Sc3InN4 (space group Cmmm), Ti substituting for Sc (site 3 of 3), 1 in 12 | DFT (PBEsol) | substitution energy E_sub 0.7 eV
cesium lithium chloride CsLiCl2 (space group P4/nmm, no. 129), chlorine-site bromine (BrCl) (6-fold site), 1 in 16 | SevenNet-l3i5 (machine-learned potential) | substitution energy E_sub 0.4 eV
intermetallic La2RhBi4 (space group P-4m2, no. 115), bismuth-site silicon (SiBi) (site 2 of 3), 1 in 16 | r2SCAN meta-GGA | substitution energy E_sub 1.4 eV
intermetallic RuIr3 (space group I4/mmm, no. 139), iridium-site iron (FeIr) (site 2 of 2), 1 in 24 | r2SCAN+rVV10 (remark: doubtful) | substitution energy E_sub 0.0 eV
RhAsS (space group Pca2_1, no. 29), rhodium-site nickel (NiRh), 1 in 8 | DFT (PBEsol) | substitution energy E_sub 1.3 eV
magnesium zinc oxide Mg5Zn3O8 (space group I4/mmm, no. 139), magnesium-site copper (CuMg) (site 2 of 2), 1 in 10 | HSE06 hybrid DFT | substitution energy E_sub 4.5 eV
Nb5Ru (space group C2/m), Sc substituting for Nb (site 1 of 3), 1 in 20 | PET-OMat-S (machine-learned potential) | substitution energy E_sub 0.1 eV
orthorhombic AgCNS (space group Pnnm, no. 58), silver-site molybdenum (MoAg), 1 in 8 | HSE06 hybrid DFT (remark: doubtful: the cell isn't fully relaxed) | substitution energy E_sub 2.4 eV
SnSb2Te4 (space group R-3m, no. 166), antimony-site scandium (ScSb), 1 in 8 | HSE06 hybrid DFT (remark: doubtful: it includes the strain energy of another functional's geometry) | substitution energy E_sub -3.3 eV
intermetallic Mn2Al (space group I4/mmm, no. 139), manganese-site magnesium (MgMn), 1 in 18 | r2SCAN+rVV10 | substitution energy E_sub 2.0 eV
β-AlNi, aluminum-site silver (AgAl), 1 in 16 | r2SCAN-L | substitution energy E_sub 1.9 eV
AlB2-type MoB2, molybdenum-site antimony (SbMo), 1 in 18 | r2SCAN meta-GGA | substitution energy E_sub 6.3 eV